Computed values

clean (100) surface of TiN, tricarbonyl(trimethylenemethane)ruthenium adsorbed on a full inhibitor layer of benzaldehyde (bound by benzaldehyde → benzaldehyde*; 2.2 per nm²), A = 1.78 nm², P = 10 Pa | transition-state theory on optB88-vdW//r²SCAN+rVV10 (remark: not checked against measurements; with estimated vibrations) | log10 of the equilibrium fractional coverage by the intact molecule, ignoring reactions (250 °C): -9.7
clean W(110) surface, HfCl4 adsorbed on a full inhibitor layer of (dimethylamino)dimethyl(3,3,3-trifluoropropyl)silane (bound by SiMe2(C2H4CF3)(NMe2) → SiC6H13NF3* + CH3*; 1.3 per nm²), less one molecule per cell,, A = 1.48 nm², P = 10 Pa | transition-state theory on optB88-vdW//r²SCAN+rVV10 (remark: not checked against measurements; with estimated vibrations) | log10 of the equilibrium fractional coverage by the intact molecule, ignoring reactions (250 °C): 0.0
m-HfO2(-111) with surface chlorine in both bridging (6.9 nm⁻²) and terminal (2.3 nm⁻²) positions, methoxo(methyl)bis(methylcyclopentadienyl)hafnium adsorbed, A = 1.31 nm², P = 10 Pa | transition-state theory on optB88-vdW//r²SCAN+rVV10 (remark: not checked against measurements; includes the strain of a crowded layer) | log10 of the equilibrium fractional coverage by the intact molecule, ignoring reactions (250 °C): -6.6